DFT results

We ran DFT (r2SCAN) on SrZn₂O₃ (strontium zinc oxide) (Immm) and found that its total magnetic moment per atom is 0.00 Bohr magnetons per atom.
When Cd₄B₆O₁₂Te (I4̄3m) is calculated with DFT (r2SCAN), the total magnetic moment per atom is 0.00 Bohr magnetons per atom.
We ran DFT (r2SCAN) on Ra3Ac4O9 (R3) and found that its total magnetic moment per atom is 0.00 Bohr magnetons per atom.
When Ba₃AlSnF₅ (barium aluminum tin fluoride) (R3̄m) is calculated with DFT (r2SCAN), the total magnetic moment per atom is 0.00 Bohr magnetons per atom.
When the Tc-Pt compound Tc₃Pt (Pm3̄m) is calculated with r²SCAN+rVV10, the total magnetic moment per atom is 0.00 Bohr magnetons per atom.
We ran DFT (PBE) on Cs₂Ni₃Se₄ (cesium nickel selenide) (Fmmm) and found that its total magnetic moment per atom is 0.00 Bohr magnetons per atom.
When RhGa3 (Cmcm) is calculated with DFT (r2SCAN), the total magnetic moment per atom is 0.00 Bohr magnetons per atom.
When V₄GaGe₂Si (I4/mcm) is calculated with DFT (r2SCAN), the total magnetic moment per atom is 0.00 Bohr magnetons per atom.
When SrSnS₃ (strontium tin sulfide) (Pnma) is calculated with DFT (r2SCAN), the total magnetic moment per atom is 0.00 Bohr magnetons per atom.
We ran r²SCAN+U on PbMnSbO6 (P312) (remark: the magnetic order is undecided) and found that its total magnetic moment per atom is 0.28 Bohr magnetons per atom.
We ran r²SCAN+U on Sr2MnFeO6 (P4/mmm) and found that its total magnetic moment per atom is 0.73 Bohr magnetons per atom.
We ran DFT (r2SCAN) on Mg3Rh8Tl4Sn3 (I4/mmm) and found that its total magnetic moment per atom is 0.00 Bohr magnetons per atom.
We ran DFT (r2SCAN) on KLiY₂O₄ (potassium lithium yttrium oxide) (R3̄m) and found that its total magnetic moment per atom is 0.00 Bohr magnetons per atom.
When La(OH)₂Br (P2₁/m) is calculated with DFT (r2SCAN), the total magnetic moment per atom is 0.00 Bohr magnetons per atom.
When TlIrS₂ (thallium iridium sulfide) (R3̄m) is calculated with r²SCAN+rVV10, the total magnetic moment per atom is 0.00 Bohr magnetons per atom.
When BiSb₃Se₆ (Pmn2₁) is calculated with r²SCAN+rVV10, the total magnetic moment per atom is 0.00 Bohr magnetons per atom.
We ran DFT (r2SCAN) on Heusler Rh₂TiSn (remark: the magnetic order is undecided) and found that its total magnetic moment per atom is 0.25 Bohr magnetons per atom.
When KSbF₆ (R3̄) is calculated with DFT (LDA), the total magnetic moment per atom is 0.00 Bohr magnetons per atom.
We ran DFT (r2SCAN) on HfNi6Sb (Fm-3m) and found that its total magnetic moment per atom is 0.00 Bohr magnetons per atom.
When Heusler Pd₂HfAl (Fm3̄m) is calculated with DFT (r2SCAN), the total magnetic moment per atom is 0.00 Bohr magnetons per atom.
We ran DFT (PBE) on NiCuSb₂ (nickel copper antimonide) (P3̄m1) and found that its total magnetic moment per atom is 0.00 Bohr magnetons per atom.
We ran r²SCAN+rVV10 on Hf₆CCl₁₂ (R3̄) and found that its total magnetic moment per atom is 0.00 Bohr magnetons per atom.
When KZrSe₂ (potassium zirconium selenide) (R3̄m) is calculated with DFT (PBE), the total magnetic moment per atom is 0.00 Bohr magnetons per atom.
When Tl₂ZrF₆ (thallium zirconium fluoride) (P3̄m1) is calculated with DFT (r2SCAN), the total magnetic moment per atom is 0.00 Bohr magnetons per atom.
When the Mn-Al-Bi compound Mn₇Al₁₀Bi₂ (P4/nmm) is calculated with DFT (r2SCAN) (remark: the magnetic order is undecided), the total magnetic moment per atom is 0.00 Bohr magnetons per atom.
We ran HSE06+D3 on CdBr₂ (cadmium bromide) (R3̄m) and found that its total magnetic moment per atom is 0.00 Bohr magnetons per atom.
We ran HSE06+D3 on Tl₂BeSe₂ (thallium beryllium selenide) (Ibam) and found that its total magnetic moment per atom is 0.00 Bohr magnetons per atom.
We ran DFT (r2SCAN) on Na2Ca2Ta3O10 (I4/mmm) and found that its total magnetic moment per atom is 0.00 Bohr magnetons per atom.
We ran DFT (r2SCAN) on Pt₃PbB (platinum lead boride) (P4mm) and found that its total magnetic moment per atom is 0.00 Bohr magnetons per atom.
We ran HSE06+D3 on CdAlCl4 (P-1) and found that its total magnetic moment per atom is 0.00 Bohr magnetons per atom.
We ran DFT (r2SCAN) on Sc₃MoIr₂Si₃ (scandium molybdenum iridium silicide) (Amm2) and found that its total magnetic moment per atom is 0.00 Bohr magnetons per atom.
When Ca2DySi3 (Cmcm) is calculated with DFT (r2SCAN) (remark: 4f moments left out), the total magnetic moment per atom is 0.00 Bohr magnetons per atom.